With r2SCAN-D4/SMD//B3LYP-D4 with no outer waters, we obtain for the aqueous conversion of [Sn(HO2)2(OH)2(H2O)2] (octahedral, singlet, ligand bound by 2 O, protonated at O ×2) to [Sn(HO2)2(OH)2(H2O)] (trigonal bipyramidal, singlet, ligand bound by 2 O, protonated at O ×2) (balanced by liquid water; ligand, in any protonation state: peroxide) (remark: not checked against measurements) a standard Gibbs energy change at 25 °C of 17.8 kJ mol⁻¹.
With B2GP-PLYP-D3(BJ)//ωB97X-D3(BJ), we obtain for the gas-phase dissociative electron attachment e⁻ + Nb(NtBu)F → NbF + NtBu⁻ (remark: not checked against measurements) a thermodynamic threshold (T = 0 K) of 5.49 eV.
Calculations on gaseous HfMe2 (name: dimethylhafnium) with binary-encounter-Bethe (BEB) theory on Hartree-Fock orbitals with an ωB97M-V threshold (remark: not checked against measurements; Hartree-Fock's electronic state may differ from DFT's; the spin-orbit correction may lower a closed shell slightly too much) yield a σ_ion (total, electron impact, 8 eV) of 0.679 Å², a σ_ion (total, electron impact, 10 eV) of 1.63 Å², a σ_ion (total, electron impact, 12 eV) of 2.61 Å², a σ_ion (total, electron impact, 15 eV) of 4.12 Å², a σ_ion (total, electron impact, 20 eV) of 6.88 Å² and a σ_ion (total, electron impact, 30 eV) of 10.0 Å².
With ωB97M-V//ωB97X-D3(BJ), we obtain for gaseous RhBr(CO)2 (name: bromodicarbonylrhodium) a Rh 4d AO contribution to the excess-electron MO (optimized anion) of 45 %, a C 2p AO contribution to the excess-electron MO (optimized anion) of 16 %, a C 2s AO contribution to the excess-electron MO (optimized anion) of 16 %, a Br 4p AO contribution to the excess-electron MO (optimized anion) of 9 %, an O 2p AO contribution to the excess-electron MO (optimized anion) of 7 % and a weight of the relaxed anion's excess-electron orbital outside the span of the occupied free-atom shells of 7 %.
Calculations on Mo(CO)6 adsorbed on a full inhibitor layer of methanesulfonic acid (bound by MeSO3H → CH3SO3* + ½ H2; 6.1 per nm²) on clean W(110) surface (surface cell area 1.48 nm²) with optB88-vdW//r2SCAN+rVV10 (remark: not checked against measurements) yield an adsorption energy for molecular (undissociated) adsorption, negative if favorable of -0.47 eV.
Calculations on the reaction AlCl3(g) → AlCl2* + Cl* (dissociative adsorption) at the two atoms of one dimer (bare Si and bare Si) on (2×1)-reconstructed Si(001) slab with the remaining surface sites capped by H atoms (cell area 2.36 nm²) with RPBE//r2SCAN+rVV10 (remark: r2SCAN+rVV10 missed its lab check on barriers; the saddle may be that of another motion) yield an Ea (from the adsorbed state) of 0.07 eV, a transition state energy ETS referenced to the non-interacting reactants of -1.39 eV and a ΔE‡_rev of -0.01 eV.
With r2SCAN on HSE06 geometries, we obtain for a vacant O site next to a F atom occupying an O lattice site in monoclinic zirconium dioxide (charge 0, spin 1/2, on the O site with 4 Zr at a mean 2.21 Å and the O site with 3 Zr at a mean 2.09 Å, about C1 symmetry, nucleus: Zr with 6 O at 2.06 to 2.26 Å, 3.34 Å from the atom with the most spin) (remark: not checked against measurements) a CQ(⁹¹Zr) of -34.6 MHz.
With RPBE//r2SCAN+rVV10, we obtain for a full inhibitor layer of acetone (bound by acetone → C3H5O* + ½ H2) on clean Mo(110) surface (1.54 nm² supercell, coverage of 4.6 molecules/nm²) (remark: r2SCAN+rVV10 missed its lab check on layers' densities and losses) an average reaction energy per molecule of -0.14 eV and a ΔE_rxn for re-adsorbing the most weakly bound molecule of 0.57 eV.
Calculations on a (001) superlattice of perovskite SrTiO3 and BaTiO3 (1 and 3 cation planes in turn, stress-free, space group Cm, pseudocubic axes a ≤ b) with PBEsol on r2SCAN+rVV10 geometries (remark: not checked against measurements) yield an average Born effective charge of Ba along the a axis of 2.79 e, a mean Born effective charge Z*bb of Ba of 2.79 e, a ⟨Z*cc⟩ of Ba of 2.78 e, an average Born effective charge of Sr along the a axis of 2.57 e, a mean Born effective charge Z*bb of Sr of 2.57 e and a ⟨Z*cc⟩ of Sr of 2.61 e.
With HSE06-D3(BJ) on r2SCAN+rVV10 geometries, we obtain for one Ar atom on free-standing monolayer h-BN with a ten-atom hole (two fused rings) whose 8 rim atoms each carry one H (the relaxed defect's two sides differ, and one is called the upper, in its physisorption well on the upper side) a computed Γ-point band gap (94-atom sheet supercell) of 5.63 eV.
With rev-vdW-DF2, we obtain for single Zn atom on freestanding 1H-phase TaS2 monolayer with two S vacancies on opposite faces at nearest sites (remark: the same calculation in r2SCAN+rVV10 missed its lab check) a maximum binding energy over all sites, relative to the free atom (positive = bound) of 1.43 eV, a penetration transition-state energy vs. free atom of 0.01 eV, an adsorption energy at the most stable site relative to bulk Zn, negative if more stable than the bulk of -0.33 eV, a ΔETS for passing through the sheet (ref. bulk Zn) of 1.12 eV, an energy of the most strongly bound site measured from the adatom state on the pristine sheet of -0.64 eV and an energy change from an adatom on the pristine sheet to the transition state for crossing the sheet of 0.80 eV.
With CCSD(T)//PBE0-D3(BJ), we obtain for the gas-phase reaction Ta(nPr)F4 → TaHF4 + propene (remark: not checked against measurements) a molar enthalpy of reaction, Δ_rH_m, at 298 K of 129.5 kJ mol⁻¹.
With detailed balance with unit sticking on RPBE//rev-vdW-DF2, we obtain for AlCl2F adsorbed on Al-terminated γ-TiAl(110) (remark: the same calculation in rev-vdW-DF2 missed its lab check on binding energies) a log10 of the rate constant for desorption in s⁻¹ at 200 °C of 3.0, a log10 of the rate constant for desorption in s⁻¹ at 300 °C of 5.4 and a log10 of the rate constant for desorption in s⁻¹ at 400 °C of 7.1.
With HSE06 on r2SCAN geometries, we obtain for an O atom (bonded to 2 Ga and 1 Zn at 1.89 to 1.97 Å) in non-crystalline In–Ga–Zn oxide with [In]:[Ga]:[Zn] = 2:3:1 (quenched structure 2, no defects) (remark: such values missed their lab check; a learned potential made the glass; the sign means little, as η is near 1) an oxygen-17 quadrupolar coupling C_Q of -4.69 MHz.
With r2SCAN-D4//ωB97X-D3(BJ), we obtain for the gas-phase dissociative ionization e⁻ + SnMe3(OPh) → SnMe2(OPh)⁺ (rearranged) + CH3 + 2 e⁻ (remark: not checked against measurements) a thermodynamic threshold (T = 0 K) of 9.18 eV.
With DFT-LDA, we obtain for Zn+Ti co-substituted rocksalt GaN (cation-site fractions: 8.33% Zn, 8.33% Ti) (zero external stress, random alloy modelled by one Ga40Zn4Ti4N48 SQS) (remark: not checked against measurements) an a-axis length of 4.194 angstrom.
With ωB97M-V/C-PCM//B3LYP-D4 with no outer waters and a literature proton hydration energy, we obtain for the proton dissociation step [Pd(NH3)3(H2O)]^2+ <=> [Pd(NH3)3(OH)]^+ + H^+ in water (remark: the same calculation in ωB97M-V/SMD missed its lab check) a −log₁₀ Ka (T = 25 °C) of 3.4.
With r2SCAN meta-GGA, we obtain for Co/Si-terminated B20 CoSi(100) with a flat, clean surface (cut with its top layer 0.87 Å above the next (Co/Si) layer, primitive surface cell) an outermost interlayer spacing change (+ expansion, − contraction) of -18.9 %.
Calculations on a C atom (bonded to 3 C) of intact adsorbed Pt(MeCp)Me3 on TiN(100) (clean surface) (surface concentration Γ = 0.86 nm⁻²) with RPBE ΔSCF on r2SCAN+rVV10 geometries (remark: its lab check passed, but had no case like this; partly dissociated, with a bond stretched by over 18%) yield a C 1s core-electron binding energy (CEBE) from EF on a scale anchored to one measured line of 284.72 eV.
With transition-state theory on ωB97M-V//r2SCAN+rVV10, we obtain for the reaction O-H* + Hf(OiPr)4 → O-Hf(OiPr)3* + iPrOH (Hf(OiPr)4 = tetraisopropoxohafnium) on a-Ta2O5 with a surface OH coverage of 4.7 per nm² (surface cell area 1.27 nm², p = 10 Pa) (remark: r2SCAN+rVV10 missed its lab check on sticking probabilities; an upper limit; no saddle was found; one patch of a glass that a learned potential made; the adsorbed molecule has a nearly broken bond; the path is probably at a poor site; the slab has a lower form) a log10 of the net turnover frequency in s⁻¹ at 150 °C, neglecting competing reactions of 2.6, a log10 of the net turnover frequency in s⁻¹ at 250 °C, neglecting competing reactions of 4.0, a log10 of the net turnover frequency in s⁻¹ at 350 °C, neglecting competing reactions of 4.0 and a log10 of the net turnover frequency in s⁻¹ at 450 °C, neglecting competing reactions of 4.0.
Calculations on the reaction [C2H3O2]* + Hf(NEtMe)4 → NEtMe* + [C2H3O2]Hf(NEtMe)3* (Hf(NEtMe)4 = tetrakis(ethylmethylamido)hafnium) at a full inhibitor layer of acetic acid (bound by AcOH + OH* → C2H3O2* + H2O; 6.7 per nm²), less one molecule per cell, on amorphous HfO2 with 6.7 OH per nm² (1.19 nm² cell, gas at 10 Pa) with transition-state theory on rev-vdW-DF2//r2SCAN+rVV10 (remark: not checked against measurements; an unconfirmed saddle; crowded by its periodic images; one patch of a glass that a learned potential made; the product can fall back, so it assumes a further step that takes 1 s; with estimated vibrations) yield a log10 of the net turnover frequency in s⁻¹ at 150 °C, neglecting competing reactions of -30.5, a log10 of the net turnover frequency in s⁻¹ at 250 °C, neglecting competing reactions of -28.6 and a log10 of the net turnover frequency in s⁻¹ at 350 °C, neglecting competing reactions of -27.2.
With scalar-relativistic MP2, we obtain for the Ti–Kr pair (neutral atoms, isolated) (for the lowest-energy unrestricted determinant found) (remark: unlike r2SCAN's) a net number of unpaired electrons at 2.4 Å of 2, a net number of unpaired electrons at 2.6 Å of 2, a net number of unpaired electrons at 2.8 Å of 2 and a net number of unpaired electrons at 3 Å of 2.
Calculations on the gas-phase reaction AlMe2Cl(OH2) → AlMe2Cl + H2O with a collision-limit estimate on PBE0-D3(BJ) (remark: not checked against measurements) yield a log10 of an upper bound on the high-pressure rate constant in s⁻¹ at 200 °C of 8.2, a log10 of an upper bound on the high-pressure rate constant in s⁻¹ at 300 °C of 9.6 and a log10 of an upper bound on the high-pressure rate constant in s⁻¹ at 400 °C of 10.6.
Calculations on the reaction SiBr2Cl* → SiBr2* + Cl* on Si-terminated ZrSi2(021) (axes c < a < b) with rev-vdW-DF2 (remark: the saddle has no imaginary mode on a rigid slab; the surface itself rearranges) yield a Cl-Si separation at the saddle point for the dissociating bond of 2.44 angstrom, a q_ads(TS), net Bader charge of -0.77 e and a ZPE correction to Ea,fwd of -0.03 eV.